Calculated properties

Formula & System & Method & Remark & Trap energy E_T − E_V for the -2/-3 transition, with respect to the Al0.25Ga0.75As valence band [eV] & Energy from the -2/-3 defect transition level up to the Al0.25Ga0.75As CBM [eV] \\
\hline
As vacancy near the heterointerface of Al0.25Ga0.75As grown pseudomorphically on GaAs(001) & 7.8 Å into the Al0.25Ga0.75As from interface 2, at a site bonded to 1 Al + 3 Ga & DFT-HSE06 & one site in one model; a metastable level; not converged with the cell's size; this method missed its lab check & 1.22 & 0.35 \\